First-principles data

| compound | system | functional | remark | ΔE of reaction with adsorbates at infinite separation [eV] |
|---|---|---|---|---|
| reaction Ru(acac)(CO)* → Ru(acac)* + CO* on Ru(10-15) | acac: acetylacetonate | r2SCAN+rVV10//rev-vdW-DF2 | this method puts whole depositions too far uphill | -0.19 |
| elementary step SiBr3CH3* + * → SiBr2CH3* + Br* on Mo(110) | - | r2SCAN+rVV10//rev-vdW-DF2 | not checked against measurements | -1.38 |